Calculated properties

DFT (PBE) predicts that InAl2As3(11-20) in No. 156 (8.2 Å slab) has an E_vac − E_VBM of 5.2 eV.